Calculated properties

At the rev-vdW-DF2 level, the reaction Rh(CH2CHCH2)* → Rh* + CH2CHCH2* on Rh(111) precovered with 11.9 O per nm² (1.01 nm² cell) (remark: the barrier may be too high, as the path starts above the reactants' lowest state; the layer rearranges into a higher form than its reference, and a lower one may exist) shows a dTS(Rh-C), breaking bond of 3.60 Å, a magnitude of the TS imaginary frequency with the slab atoms held fixed of 43 cm^-1, a net QTAIM charge on the adsorbate in the transition state of 0.84 e and a change in forward activation energy on including zero-point energy of -0.02 eV.